DFT results

Ge<sub>2</sub>N<sub>4</sub>Si (space group Imma)
functional: DFT-PBEsol
remark: doubtful
hole effective mass m<sub>h</sub>* harmonically averaged over directions: 0.945 m₀

Cd<sub>4</sub>S<sub>2</sub>SeTe (space group Cm)
functional: DFT-PBEsol
hole effective mass m<sub>h</sub>* harmonically averaged over directions: 0.192 m₀

AsBeK<sub>4</sub>P (space group R3m), +2.25% shear strain between [1-100] and [0001]
functional: RPBE+D3
remark: doubtful
hole effective mass m<sub>h</sub>* harmonically averaged over directions: 2.835 m₀

ordered Hf<sub>0.5</sub>Zr<sub>0.5</sub>S<sub>2</sub> (space group P-3m1)
functional: GLLB-SC
hole effective mass m<sub>h</sub>* harmonically averaged over directions: 0.726 m₀

BiLi<sub>6</sub>O<sub>6</sub>Rb (space group R-3m), on the lattice of KLi6BiO6
functional: DFT-PBE
hole effective mass m<sub>h</sub>* harmonically averaged over directions: 1.709 m₀

wurtzite AlN, -4.5% uniaxial strain along [11-20], other dimensions held
functional: DFT-PBE
hole effective mass m<sub>h</sub>* harmonically averaged over directions: 0.816 m₀
E<sub>strain</sub>: 27.37 meV atom⁻¹
applied uniaxial stress (σ > 0 for tension): -18.84 GPa

O<sub>6</sub>Pb<sub>3</sub>Te (space group P2<sub>1</sub>/m)
functional: DFT (LDA)
remark: doubtful
hole effective mass m<sub>h</sub>* harmonically averaged over directions: 2.160 m₀

Pb2ZrTiO6 (space group I4mm)
functional: DFT-PBEsol
hole effective mass m<sub>h</sub>* harmonically averaged over directions: 0.502 m₀

Al<sub>3</sub>La<sub>3</sub>N<sub>2</sub>O<sub>6</sub> (space group Cm), -1.5% uniaxial strain along [010]
functional: DFT-PBEsol
hole effective mass m<sub>h</sub>* harmonically averaged over directions: 3.701 m₀
E<sub>strain</sub>: 1.865 meV atom⁻¹
applied uniaxial stress (σ > 0 for tension): -2.571 GPa

GeO<sub>7</sub>Sc<sub>2</sub>Si (space group Cm), +1.6% biaxial strain in the (001) plane
functional: DFT-PBEsol
remark: doubtful
hole effective mass m<sub>h</sub>* harmonically averaged over directions: 2.817 m₀

marcasite FeS<sub>2</sub> (space group Pnnm), -2% biaxial strain in the (001) plane
functional: DFT-PBE
remark: doubtful
hole effective mass m<sub>h</sub>* harmonically averaged over directions: 0.868 m₀

ordered In<sub>1.5</sub>Al<sub>0.5</sub>O<sub>3</sub> (space group R3)
functional: DFT-PBE
remark: doubtful
hole effective mass m<sub>h</sub>* harmonically averaged over directions: 1.725 m₀

KLaZr2O6 (space group P4/mmm)
functional: DFT-PBEsol
remark: doubtful
hole effective mass m<sub>h</sub>* harmonically averaged over directions: 1.605 m₀

AlBN<sub>2</sub> (space group P-4m2), -2.4% biaxial strain in the (001) plane
functional: LDA (VWN)
remark: doubtful
hole effective mass m<sub>h</sub>* harmonically averaged over directions: 0.848 m₀

ordered Ge<sub>0.2</sub>Si<sub>0.8</sub>C (space group P3m1)
functional: GFN1-xTB (tight binding)
hole effective mass m<sub>h</sub>* harmonically averaged over directions: 0.878 m₀
isotropic shear modulus μ (Hill approximation): 130.7 GPa
Young's modulus (Voigt–Reuss–Hill average): 320.9 GPa
elastic constant C<sub>11</sub>: 388.7 GPa
elastic constant C<sub>12</sub>: 117.2 GPa

H<sub>2</sub>KO<sub>3</sub>PS (space group Cm), -0.5% biaxial strain in the (010) plane
functional: DFT (LDA)
hole effective mass m<sub>h</sub>* harmonically averaged over directions: 6.922 m₀

BaSrHf2O6 (space group Pmm2), +2% biaxial strain in the (100) plane
functional: DFT-r2SCAN
remark: doubtful
hole effective mass m<sub>h</sub>* harmonically averaged over directions: 1.409 m₀

F<sub>4</sub>Zr (space group Ccce), at 6 GPa
functional: PBE+D3(BJ)
remark: doubtful
hole effective mass m<sub>h</sub>* harmonically averaged over directions: 2.752 m₀

ordered Sn<sub>0.2</sub>Si<sub>0.8</sub>C (space group R3m)
functional: DFT-PBE
hole effective mass m<sub>h</sub>* harmonically averaged over directions: 0.612 m₀

InSe, two-dimensional structure
functional: rSCAN
hole effective mass m<sub>h</sub>* harmonically averaged over directions: 0.628 m₀

Sr3HfTi2O9 (space group P4/mmm), +1.2% uniaxial strain along [001]
functional: r2SCAN+rVV10
hole effective mass m<sub>h</sub>* harmonically averaged over directions: 1.425 m₀

LiSbTe<sub>2</sub> (space group R-3m)
functional: LAK
hole effective mass m<sub>h</sub>* harmonically averaged over directions: 0.606 m₀

Ca2TiSnO6 (space group P4/mmm)
functional: LAK
hole effective mass m<sub>h</sub>* harmonically averaged over directions: 1.196 m₀

MgO<sub>3</sub>Zr (space group Cm), -3.6% biaxial strain in the (001) plane
functional: DFT-PBE
hole effective mass m<sub>h</sub>* harmonically averaged over directions: 1.689 m₀
E<sub>strain</sub>: 28.64 meV atom⁻¹
mean in-plane stress (negative in compression): -10.39 GPa